DFT results

According to harmonic transition-state theory on rev-vdW-DF2, the reaction H2O* + F* → HF* + OH* on Mo(110) precovered with 10.7 F per nm² (1.12 nm² cell) (remark: this method missed its lab check on clean surfaces' barriers; the layer rearranges into a higher form than its reference, and a lower one may exist; the layer has a lower arrangement that the search missed) has a lg(kf/s⁻¹) at 200 °C, site-normalised, unit coverages of 7.1, a lg(kf/s⁻¹) at 300 °C, site-normalised, unit coverages of 8.4 and a lg(kf/s⁻¹) at 400 °C, site-normalised, unit coverages of 9.4. At the harmonic transition-state theory on r2SCAN+rVV10//rev-vdW-DF2 level, the surface reaction CCHCHCHCH(C)O_ads → CCHCCHCH(C)O_ads + H_ads on single-crystal Ru(10-15) (remark: the same calculation in rev-vdW-DF2 missed its lab check on barriers) shows a log10 kf(200 °C) in s⁻¹ of 1.8, a log10 kf(300 °C) in s⁻¹ of 3.9, a log10 kf(400 °C) in s⁻¹ of 5.3 and a log₁₀(k_−1/s⁻¹), reverse step, per site with θ = 1 for each reacting adsorbate, T = 300 °C of 6.0. According to harmonic transition-state theory on r2SCAN+rVV10//rev-vdW-DF2, the reaction RhCp(CO)2* → Rh(cyclo[CCHCHCHCH])(CO)2* + H* on Rh(111) precovered with 5.7 CO per nm² (1.57 nm² surface supercell) (remark: the same calculation in rev-vdW-DF2 missed its lab check on clean surfaces' barriers; the barrier may be too high, as the path starts above the reactants' lowest state; the slab's lower magnetic state isn't used) has a log10 kf(200 °C) in s⁻¹ of 7.0, a log10 kf(300 °C) in s⁻¹ of 8.0, a log10 kf(400 °C) in s⁻¹ of 8.7, a log₁₀(k_−1/s⁻¹), reverse step, per site with θ = 1 for each reacting adsorbate, T = 300 °C of 1.1 and a log10 of the unblocked reaction probability per gas-surface encounter at 300 °C (no blocking by the layer) of 0.0. According to harmonic transition-state theory on rev-vdW-DF2, the reaction CH2CO* + O* → CHCO* + OH* on Ir(111) (remark: this method missed its lab check on barriers) has a lg(kf/s⁻¹) at 200 °C, site-normalised, unit coverages of 2.2, a lg(kf/s⁻¹) at 300 °C, site-normalised, unit coverages of 4.2, a lg(kf/s⁻¹) at 400 °C, site-normalised, unit coverages of 5.7 and a log₁₀(k_−1/s⁻¹), reverse step, per site with θ = 1 for each reacting adsorbate, T = 300 °C of 3.5.